Calculated properties

* rutile germanium(IV) oxide (space group #136), nearest-neighbor V<sub>O</sub>–V<sub>Ge</sub> pair, charge -1, spin 1/2, about Cs symmetry, nucleus: Ge with 6 O at 1.87 to 1.95 Å, 3.36 Å from the atom with the most spin: DD-PBE0 on HSE06 geometries quadrupole coupling eQVzz/h of ⁷³Ge 17.6 MHz, net spin on the atom (in its Voronoi cell) 0.000 electrons
* alpha-Al2O3 (space group R-3c), Ge on Al's site next to a vacancy of O, charge -2, spin 1/2, about C1 symmetry, nucleus: Ge with 2 O at 2.13 to 2.41 Å and 2 Al at 2.34 to 2.36 Å, part of the defect and with the most spin: DD-PBE0 on HSE06 geometries (remark: the sign means little, as η is near 1) quadrupole coupling eQVzz/h of ⁷³Ge 205 MHz
* 2H-aluminium nitride, Ge<sub>N</sub>, charge 0, spin 1/2, about C1 symmetry, nucleus: Ge with 4 Al at 2.24 to 2.28 Å, part of the defect and with the most spin: r²SCAN on HSE06 geometries quadrupole coupling eQVzz/h of ⁷³Ge -133 MHz, net spin on the atom (in its Voronoi cell) 0.449 electrons
* Si2N2O (space group Cmc21), Ge on Si's site, charge -1, spin 1/2, about C1 symmetry, nucleus: Ge with 1 O at 1.89 Å and 3 N at 1.89 to 1.95 Å, part of the defect and with the most spin: DD-PBE0 on HSE06 geometries (remark: this charge is never the stable one) quadrupole coupling eQVzz/h of ⁷³Ge 30.8 MHz, net spin on the atom (in its Voronoi cell) 0.436 electrons
* β-trisilicon tetranitride, nearest-neighbor Ge<sub>Si</sub>–C<sub>N</sub> pair, charge 0, spin 1/2, on the N site with 3 Si at a mean 1.73 Å, about Cs symmetry, nucleus: Ge with 3 N at 1.82 Å and 1 C at 1.86 Å, part of the defect, 1.86 Å from the atom with the most spin: PBEsol on HSE06 geometries quadrupole coupling eQVzz/h of ⁷³Ge 39.6 MHz, net spin on the atom (in its Voronoi cell) 0.010 electrons
* α-quartz silicon(IV) oxide, nearest-neighbor Ge<sub>Si</sub>–C<sub>O</sub> pair, charge 0, spin 1, about C1 symmetry, nucleus: Ge with 3 O at 1.73 to 1.74 Å and 1 C at 1.85 Å, part of the defect, 1.85 Å from the atom with the most spin: PBEsol on HSE06 geometries quadrupole coupling eQVzz/h of ⁷³Ge 36.4 MHz, net spin on the atom (in its Voronoi cell) 0.040 electrons
* beta-gallium sesquioxide (space group #12), nearest-neighbor V<sub>Ga</sub>–Ge<sub>Ga</sub> pair, charge -1, spin 1/2, on the Ga site with 4 O at a mean 1.84 Å and the Ga site with 4 O at a mean 1.84 Å, about Cs symmetry, nucleus: Ge with 6 O at 1.84 to 1.95 Å, part of the defect, 3.82 Å from the atom with the most spin: HSE (remark: this charge is never the stable one) quadrupole coupling eQVzz/h of ⁷³Ge 42.1 MHz, field-gradient asymmetry η 0.32, net spin on the atom (in its Voronoi cell) 0.000 electrons
* hexagonal gallium mononitride, Ge<sub>N</sub>, charge +1, spin 1, about C3v symmetry, nucleus: Ge with 4 Ga at 2.26 to 2.35 Å, part of the defect and with the most spin: r²SCAN on HSE06 geometries quadrupole coupling eQVzz/h of ⁷³Ge 119 MHz, net spin on the atom (in its Voronoi cell) 0.776 electrons